compound & case & method & result \\
\hline
single gas-phase pair of neutral P and Ba atoms & lowest electronic state found & scalar-relativistic r²SCAN & highest occupied orbital eigenvalue ε_H at 0.6 Å -3.21 eV; highest occupied orbital eigenvalue ε_H at 0.7 Å -4.15 eV; highest occupied orbital eigenvalue ε_H at 0.8 Å -4.02 eV; highest occupied orbital eigenvalue ε_H at 0.9 Å -3.22 eV; highest occupied orbital eigenvalue ε_H at 1 Å -3.47 eV; highest occupied orbital eigenvalue ε_H at 1.1 Å -2.78 eV \\
an isolated pair of neutral Fe and As atoms & lowest electronic state found & scalar-relativistic r²SCAN & highest occupied orbital eigenvalue ε_H at 0.25 Å -3.65 eV; highest occupied orbital eigenvalue ε_H at 0.3 Å -4.63 eV; highest occupied orbital eigenvalue ε_H at 0.35 Å -2.01 eV; highest occupied orbital eigenvalue ε_H at 0.4 Å -2.71 eV; highest occupied orbital eigenvalue ε_H at 0.45 Å -2.45 eV; highest occupied orbital eigenvalue ε_H at 0.5 Å -2.23 eV \\
single gas-phase pair of neutral O and Tc atoms & lowest electronic state found & scalar-relativistic r²SCAN & highest occupied orbital eigenvalue ε_H at 0.15 Å -4.84 eV; highest occupied orbital eigenvalue ε_H at 0.2 Å -2.88 eV; highest occupied orbital eigenvalue ε_H at 0.25 Å -2.96 eV; highest occupied orbital eigenvalue ε_H at 0.3 Å -3.02 eV; highest occupied orbital eigenvalue ε_H at 0.35 Å -3.07 eV; highest occupied orbital eigenvalue ε_H at 0.4 Å -3.09 eV \\
single gas-phase pair of neutral Ga and Cs atoms & lowest electronic state found & scalar-relativistic r²SCAN & highest occupied orbital eigenvalue ε_H at 0.3 Å -2.45 eV; highest occupied orbital eigenvalue ε_H at 0.35 Å -2.60 eV; highest occupied orbital eigenvalue ε_H at 0.4 Å -1.98 eV; highest occupied orbital eigenvalue ε_H at 0.45 Å -3.12 eV; highest occupied orbital eigenvalue ε_H at 0.5 Å -3.98 eV; highest occupied orbital eigenvalue ε_H at 0.6 Å -3.13 eV \\